beta-Sn, ε_[001] = +1%, uniaxial
functional: GGA-PBEsol
frequency of the lowest Γ-point optical mode (negative values denote imaginary frequencies): 44.15 cm-1

ordered Cd₀.₆Mg₀.₄Se (R3m), under +1.2% shear between [11̄00] and [112̄0]
functional: GGA-PBEsol
frequency of the lowest Γ-point optical mode (negative values denote imaginary frequencies): 25.11 cm-1

Y₆AlGaSe₄ (C2/m), +1.5% biaxial strain parallel to (001)
functional: PET-OMAD-S (machine-learned potential)
frequency of the lowest Γ-point optical mode (negative values denote imaginary frequencies): 47.87 cm-1

NaRhF₆ (R3̄), (0001) in-plane biaxial strain of -2.4%, no out-of-plane cell relaxation
functional: r²SCAN
frequency of the lowest Γ-point optical mode (negative values denote imaginary frequencies): -860.0 cm-1